- Tm3GeC [Cmcm]: r²SCAN modulus of rigidity (G) 58 GPa, E 143 GPa
- LiHf<sub>3</sub>Se<sub>6</sub> [P-31m, trigonal]: r²SCAN+rVV10 modulus of rigidity (G) 29 GPa, E 71 GPa
- Pb<sub>15</sub>TiO<sub>17</sub> [Pmm2, orthorhombic]: r²SCAN+rVV10 modulus of rigidity (G) 22 GPa, E 55 GPa
- ScCr(BO<sub>3</sub>)<sub>2</sub> [R-3, rhombohedral]: r²SCAN modulus of rigidity (G) 101 GPa, E 257 GPa
- TmCuAl [P-62m]: r²SCAN modulus of rigidity (G) 48 GPa, E 123 GPa
- LaCoGe<sub>3</sub> [I4mm, tetragonal]: r²SCAN+rVV10 modulus of rigidity (G) 62 GPa, E 156 GPa
- Co<sub>9</sub>Ge<sub>4</sub>H<sub>2</sub> [Fmm2, orthorhombic]: r²SCAN modulus of rigidity (G) 59 GPa, E 156 GPa
- BaWN<sub>3</sub> [P2<sub>1</sub>/c, monoclinic]: r²SCAN modulus of rigidity (G) 34 GPa, E 87 GPa
- KGe<sub>2</sub>V<sub>3</sub>O<sub>9</sub> [P6<sub>3</sub>/mmc, hexagonal]: r²SCAN+U modulus of rigidity (G) 51 GPa, E 132 GPa
- magnesium germanium phosphide [I-42d, tetragonal]: r²SCAN modulus of rigidity (G) 35 GPa, E 90 GPa
- YCrTeO<sub>6</sub> [P-31c, trigonal]: r²SCAN+U modulus of rigidity (G) 80 GPa, E 205 GPa
- LaAsP<sub>4</sub> [P2<sub>1</sub>/m, monoclinic]: r²SCAN+rVV10 modulus of rigidity (G) 30 GPa, E 77 GPa
- Ca2Pd4In3 [Cmce]: r²SCAN modulus of rigidity (G) 23 GPa, E 64 GPa
- BaAl3Si [I4mm]: r²SCAN+rVV10 modulus of rigidity (G) 40 GPa, E 98 GPa
- Zn<sub>2</sub>GeSiP<sub>4</sub> [I-4, tetragonal]: r²SCAN modulus of rigidity (G) 57 GPa, E 142 GPa
- FePd<sub>5</sub> [Cmmm, orthorhombic]: r²SCAN modulus of rigidity (G) 66 GPa, E 177 GPa
- La2ZnTiO6 [P21/c]: GGA-PBEsol modulus of rigidity (G) 69 GPa, E 181 GPa
- CdZn2Se3 [Cc]: r²SCAN modulus of rigidity (G) 24 GPa, E 63 GPa
- Hf2S [P-3m1]: r²SCAN modulus of rigidity (G) 67 GPa, E 173 GPa
- W<sub>5</sub>N<sub>6</sub> [P6<sub>3</sub>/mcm, hexagonal]: r²SCAN modulus of rigidity (G) 242 GPa, E 591 GPa
- Sc<sub>6</sub>Te<sub>2</sub>Se [C2/m, monoclinic]: r²SCAN modulus of rigidity (G) 43 GPa, E 109 GPa
- Ag<sub>2</sub>Ga<sub>2</sub>TeSe<sub>3</sub> [C2, monoclinic]: r²SCAN modulus of rigidity (G) 17 GPa, E 47 GPa
- IST [Immm, orthorhombic]: r²SCAN+rVV10 modulus of rigidity (G) 27 GPa, E 68 GPa
- magnesium aluminum oxide [R3m, rhombohedral]: r²SCAN modulus of rigidity (G) 114 GPa, E 287 GPa [lab value: MgAl2O4 (Fd-3m): Young's modulus = 238 GPa (ceramic); MgAl2O4 (spinel, Fd-3m): shear modulus = 108 GPa (single crystal, 298 K, Hill average from single-crystal elastic constants)]